Simulation summary

Crystal & Symmetry & Case & Functional & Remark & Result \\
\hline
amorphous InGaZnO4 of low density (5.24 g/cm³) & - & O atom (neighbours Zn at 1.83 Å (which has 3 O), Zn at 1.86 Å (4 O), Zn at 1.91 Å (4 O); 2.89 Å from the defect) at an O vacancy (charge +2; the missing O was bonded to 1 In, 1 Ga and 1 Zn; nearest metals Zn at 2.2 Å, Ga at 3.0 Å, Zn at 3.4 Å, In at 3.4 Å and Zn at 3.4 Å) & r2SCAN ΔSCF & not checked against measurements; a learned potential made the glass; the structure isn't a minimum in HSE06; includes a lasting rearrangement of the glass; without the cell's charged background, about 0.2 eV higher per unit of positive charge & O 1s binding energy relative to the average for oxygen in the defect-free film -0.97 eV \\
bare cubic TaN(100), distorted & - & O atom (bonded to H and C, and to Ta of the surface) of intact adsorbed MeOH, coverage 0.65 per nm² & r2SCAN ΔSCF on r2SCAN+rVV10 geometries & not checked against measurements; the thin slab distorts; the surface is metastable, as it has a lower form; the slab is probably too thin, so it may be 0.4 eV off & core-level O 1s binding-energy shift (relative to O bonded to H and C in gaseous MeOH, after adding the adsorbate-free surface's work function) -1.20 eV; initial-state part of the O 1s shift (relative to O bonded to H and C in gaseous MeOH, after adding the adsorbate-free surface's work function) 2.00 eV; final-state (screening) part of the O 1s shift (relative to O bonded to H and C in gaseous MeOH, after adding the adsorbate-free surface's work function) -3.20 eV \\
amorphous SiO₂ with 4.1 OH groups/nm² & - & O atom (in ClHHfO; bonded to H and Hf) of the adsorbed product of the step (O)2HfCl2* + H2O → (O)2HfCl(OH)* + HCl (earlier: HfCl4 binds at O-H and loses Cl as HCl, then the grafted group loses Cl as HCl to another O-H), 0.69 nm⁻² coverage & r2SCAN ΔSCF on r2SCAN+rVV10 geometries & not checked against measurements; one small patch, and a learned potential made the glass; the surface is metastable, as it has a lower form; the product may have lower forms & O 1s chemical shift referenced to the oxygen atom bonded to 2 H in the free H₂O molecule -1.98 eV; initial-state term of ΔEB(O 1s) relative to O attached to 2 H in H₂O gas 0.49 eV; screening contribution to the O 1s binding energy shift with respect to O bound to 2 H atoms in gaseous H₂O -2.47 eV \\
amorphous In-Ga mixed oxide with a molar In-to-Ga ratio of 1:5 & - & O atom (of a hydroxyl; neighbours Ga at 1.83 Å (which has 4 O), Ga at 2.07 Å (5 O); H at 0.983 Å; 0.98 Å from the defect) at interstitial H (charge +1; as a hydroxyl; nearest metals Ga at 2.3 Å, Ga at 2.6 Å, Ga at 2.6 Å, Ga at 2.7 Å and Ga at 2.9 Å) & r2SCAN ΔSCF & a learned potential made the glass; without the cell's charged background, about 0.2 eV higher per unit of positive charge & O 1s binding energy relative to the average for oxygen in the defect-free film 1.05 eV \\
amorphous In-Ga-Zn oxide (In:Ga:Zn = 2:2:1) & - & O atom (neighbours Zn at 1.91 Å (which has 4 O), Ga at 2.00 Å (5 O), Zn at 2.06 Å (5 O), In at 2.18 Å (5 O); 2.69 Å from the defect) at interstitial H (charge -1; as H on metal; nearest metals In at 1.9 Å, In at 1.9 Å, Zn at 3.0 Å, Ga at 3.3 Å and In at 3.4 Å) & HSE06 ΔSCF on r2SCAN geometries & not checked against measurements; a learned potential made the glass; usually not the lowest form at this charge; without the cell's charged background, about 0.2 eV higher per unit of positive charge & O 1s binding energy relative to the average for oxygen in the defect-free film -0.29 eV \\
Si-terminated bare CoSi₂(111) surface (outermost trilayer Si-Co-Si) & - & O atom (bonded to O, and to Si of the surface; one of 2 alike) of intact adsorbed O2, 0.91 nm⁻² coverage & PBEsol ΔSCF on r2SCAN+rVV10 geometries & not checked against measurements; at best metastable, as a reacted form is lower; a bond of the surface opens & ΔEB(O 1s) relative to O bound to 2 H in H₂O(g), with the adsorbate-free work function φ added to the Fermi-referenced EB -3.80 eV \\
amorphous phase of In-Ga-Zn-O with 1:2:1 cation stoichiometry & - & O atom (neighbours Ga at 1.83 Å (which has 4 O), Zn at 1.95 Å (4 O), Zn at 1.97 Å (4 O); 2.98 Å from the defect) at an O vacancy holding one H (charge -1; as H on metal; the missing O was bonded to 1 In, 1 Ga and 1 Zn; nearest metals Ga at 1.7 Å, In at 2.1 Å, Zn at 2.5 Å, Ga at 2.9 Å and Ga at 3.1 Å) & r2SCAN ΔSCF & not checked against measurements; a learned potential made the glass; it may ionize in a larger cell; metals trap two of the electrons, and in HSE06 such forms are almost never as stable as charge +1; without the cell's charged background, about 0.2 eV higher per unit of positive charge & O 1s binding energy relative to the average for oxygen in the defect-free film 0.07 eV \\
amorphous form of In₂O₃ & - & O atom (neighbours In at 2.09 Å (which has 6 O), In at 2.15 Å (5 O), In at 2.17 Å (5 O), In at 2.22 Å (6 O)), defect-free quenched configuration #4 & HSE06 ΔSCF on r2SCAN geometries & not checked against measurements; a learned potential made the glass & O 1s binding energy relative to the average for oxygen in the defect-free film 0.09 eV \\
monoclinic HfO₂(001) film on an amorphous SiO₂ substrate & - & O atom (bonded to 2 Si at 1.64 to 1.65 Å and 1 Hf at 2.48 Å; 1.7 Å from the defect's centre; 0.7 Å into the amorphous SiO2 from the interface) at an O vacancy (charge +2; 0.2 Å into the monoclinic HfO2 from the interface) in a stack & HSE06 ΔSCF & atoms' shifts narrowly missed their lab check; one small model of the interface; includes a wider rearrangement of the stack; atoms move off their sites; the defect has rebonded away from its first site; not converged with the cell's size & O 1s chemical shift relative to the same atom in the absence of the defect 1.98 eV \\
La₂O₃(0001) (hexagonal phase, clean surface) & - & surface O atom (bonded to 2 La, and to Hf of the adsorbate; 1.1 Å above the adsorbate-free surface's top heavy atom) beside the adsorbed product of the step Hf(NMe2)4 → Hf(NMe2)3* + NMe2*, 0.83 nm⁻² coverage & PBEsol ΔSCF on r2SCAN+rVV10 geometries & its lab check passed, but had no case like this; the substrate's O line converged slowly; the product may have lower forms; a little less sure, as it converged slowly & binding energy offset of the oxygen 1s photoemission peak from the substrate's own peak 0.11 eV \\
tetragonal SrTiO3 & I4/mcm & vacancy of O next to a vacancy of Sr, charge 0, on the O site with 2 Ti at 1.96 Å and 4 Sr at 2.67 to 2.85 Å, atom: O with 2 Ti at 1.91 to 1.96 Å and 3 Sr at 2.74 to 2.81 Å, 2.8 Å from the defect & HSE06 ΔSCF on r2SCAN geometries & such values missed their lab check & ΔEB(O 1s) relative to the same site in the perfect lattice 0.16 eV; ΔEB(O 1s) relative to the perfect-crystal O site average 0.16 eV \\
fluorinated monoclinic HfO2(-111), with 18.3 F per nm² & - & O atom (bonded to Ru; one of 3 alike) of intact adsorbed RuO4, coverage 0.76 per nm² & r2SCAN ΔSCF on r2SCAN+rVV10 geometries & not checked against measurements; the surface is metastable, as it has a lower form; a bond of the surface opens; less sure, as electrons probably drifted into a level that the hole pulls down & O 1s core-level shift (CLS) from the line of O bound to Ru in gas-phase RuO₄ -0.29 eV; O 1s final-state shift (screening part only) vs. Ru-bonded O in RuO₄(g) -1.64 eV \\
TiN(001)–monoclinic HfO₂(010)–TiN(001) sandwich structure & - & O atom (bonded to 2 Hf at 1.97 to 2.01 Å with an angle of 140°; 4.3 Å into the monoclinic HfO2(010) from the electrode's outer plane) in a stack & LAK ΔSCF on r2SCAN geometries & atoms' shifts narrowly missed their lab check; one small model of the interface; the stack has a lower, rebuilt form; the shift's zero is unsure by a few tenths of an eV & O 1s peak shift towards higher binding energy from the average position in monoclinic HfO₂(010) at 3 to 5.5 Å from the metal surface -0.36 eV \\
amorphous HfO₂ film on amorphous Al₂O₃ & - & O atom (bonded to 1 Al at 1.70 Å and 1 Hf at 1.90 Å with an angle of 147°; 1.5 Å from the defect's centre; 0.4 Å into the amorphous Al2O3 from the interface) at an O vacancy (charge +2; 0.5 Å into the amorphous Al2O3 from the interface) in a stack & r2SCAN ΔSCF on HSE06 geometries & atoms' shifts narrowly missed their lab check; one small model of the interface; includes a wider rearrangement of the stack; the band offset between the layers probably has the wrong sign & O 1s XPS peak shift toward higher binding energy from the average position inside the amorphous HfO₂ before the defect is introduced 0.52 eV \\
HfO₂ on Si(001) with an interfacial SiO₂ layer & - & O atom (bonded to 1 Si at 1.64 Å and 1 As at 1.83 Å with an angle of 147°; bonded to the added As; at the Si/SiO2 interface at the channel's upper face) at a Si dangling bond (backed by two Si and one O) with As in place of the Si (charge 0; 0.5 Å into the Si from the Si/SiO2 interface at the channel's upper face) in a stack & r2SCAN ΔSCF on HSE06 geometries & atoms' shifts narrowly missed their lab check; one small model of the interface & O 1s chemical shift relative to the same atom in the absence of the defect -0.54 eV \\
monoclinic ZrO₂(010) sandwiched between TiN(001) electrodes with an excess of 5.5 O atoms/nm² & - & O atom (bonded to 1 Ti at 1.91 Å and 2 Zr at 2.07 to 2.14 Å; bonded to the added Ti; 4.3 Å into the monoclinic ZrO2(010) from the electrode's outer plane) at Ti on Zr's site (3.0 Å into the monoclinic ZrO2(010) from the electrode's outer plane) in a stack & PBEsol ΔSCF on r2SCAN geometries & atoms' shifts narrowly missed their lab check; one small model of the interface; the shift's zero is unsure by a few tenths of an eV & ΔEB(O 1s) with respect to the mean EB 3 to 5.5 Å from the metal in monoclinic ZrO₂(010) without the defect -0.39 eV; O 1s binding energy shift due to initial-state effects, taking as reference the mean line 3 to 5.5 Å from the metal in the defect-free monoclinic ZrO₂(010) film -0.11 eV; total minus initial-state O 1s binding-energy shift, both referenced to the average 3–5.5 Å from the metal in monoclinic ZrO₂(010) without the defect -0.28 eV \\